Computed values

crystal  case  functional  remark  result
neutral Co atom interacting with a neutral Cu atom in vacuum  most stable electronic state found, E = 0 for the dissociated atoms  scalar-relativistic CCSD(T)  not checked against measurements  interaction energy (0.25 Å apart) 8301.0 eV; interaction energy (0.3 Å apart) 5371.2 eV; interaction energy (0.35 Å apart) 3672.7 eV; interaction energy (0.4 Å apart) 2529.9 eV; interaction energy (0.45 Å apart) 1727.4 eV; interaction energy (0.5 Å apart) 1205.7 eV
a-Al2O3 (7.2 OH/nm²)  tricarbonyl(trimethylenemethane)ruthenium adsorbed on a full inhibitor layer of acetylacetone (enol) (bound by Hacac + OH* → C5H7O2* + H2O; 3.6 per nm²), A = 1.11 nm² per cell  r2SCAN+rVV10  not checked against measurements; one patch of a glass that a learned potential made; the slab has a lower form  molecular adsorption energy (negative if bound) -0.57 eV
pristine Ru(0001)  reaction Ru(dmpd)2 → C14H21Ru* + H* (by C-H scission; Ru(dmpd)2 = bis(2,4-dimethylpentadienyl)ruthenium) at a full inhibitor layer of aniline (bound by aniline → C6H6N* + ½ H2; 1.9 per nm²), less one molecule per cell,, surface cell area 1.57 nm², p = 10 Pa  transition-state theory on optB88-vdW//r2SCAN+rVV10  not checked against measurements; with estimated vibrations  Arrhenius activation energy of the reaction from the adsorbed state (250 °C) 0.08 eV; log10 of the rate constant of the reaction from the adsorbed state in s⁻¹ (250 °C) 12.3; log10 of the reverse rate constant in s⁻¹ (250 °C) 5.9; log10 of the reaction probability per collision (250 °C) 0.0
a Si dangling bond (backed by three C) near the interface of SiO2 on the polar faces of 4H-SiC  0.8 Å into the 4H-SiC from interface 1, the Si face, (0001), of 4H-SiC against SiO2, total charge 0, reaction: Si• + HCl → Si-Cl + H  r2SCAN + harmonic transition-state theory  one path at one site in one model; the released atom ends up bonded, not free; the reactants have a lower arrangement; only H's modes are counted, with one too many at the saddle; no tunnelling; not checked against measurements  kinetic isotope effect on the forward rate, hydrogen over deuterium (at 125 °C) 2.5; kinetic isotope effect on the forward rate, hydrogen over deuterium (at 400 °C) 1.5
SiHCl* → SiCl* + H* on the Si-terminated Mo5Si3(110) surface  -  rev-vdW-DF2  not checked against measurements  reaction energy (each species adsorbed separately) -0.23 eV
SiH3N(C(CH3)(NCH3))(CH3) adsorbed on Si-terminated MnP-type RhSi(011) (axes b < a < c)  -  detailed balance with unit sticking on r2SCAN+rVV10//rev-vdW-DF2  the same calculation in rev-vdW-DF2 missed its lab check on binding energies; some starts fell apart, so it may be short-lived  log10 of the desorption rate constant in s⁻¹ (200 °C) -0.2; log10 of the desorption rate constant in s⁻¹ (300 °C) 3.1; log10 of the desorption rate constant in s⁻¹ (400 °C) 5.4
gas-phase dissociative ionization e⁻ + Hf(NMe2)3(OiPr) → Hf(NMe2)2(OiPr)⁺ + NMe2 + 2 e⁻  -  PBE0-D3(BJ)//ωB97X-D3(BJ)  not checked against measurements  thermochemical threshold energy at 0 K 9.30 eV
a-In–Ga–Zn–O with cation ratio In:Ga:Zn = 2:1:1  O atom (bonded to 3 In and 1 Zn; 3.80 Å from the defect) at interstitial H (charge +1; as a hydroxyl; nearest metals Zn at 2.2 Å, Ga at 2.4 Å, Zn at 2.4 Å, In at 2.6 Å and In at 2.8 Å)  DFT-r2SCAN  not checked against measurements; a learned potential made the glass; without the cell's charged background, about 0.2 eV higher per unit of positive charge; with the core hole its sign may differ  initial-state O 1s binding-energy shift (relative to its element's mean in the defect-free film) 0.27 eV; initial-state O 1s binding-energy shift (relative to the same atom without the defect) 0.03 eV